Formula  Space group  Functional  Transverse speed of sound in a polycrystal [km/s]  Elastic Debye temperature [K]
Fe2Ni2Tl  R-3m  PBEsol  1.699  243.8